clean GaAs(001)(2×4)-β2, neutral Te atom on As's site, in-plane supercell area 2.55 nm²
functional: r²SCAN+rVV10
remark: this method missed its lab check; the reference has a trapped carrier, so it depends on that one's depth
E<sub>seg</sub> (layer 7 → layer 1), negative if favorable: -0.90 eV
segregation energy from the seventh atomic layer to the third atomic layer (a fourfold site) (negative if favourable): -0.34 eV
segregation energy from the seventh atomic layer to the third atomic layer (a threefold site next to one anion) (negative if favourable): -0.75 eV
E<sub>seg</sub>, 7th → 5th atomic layer, negative if favorable: -0.24 eV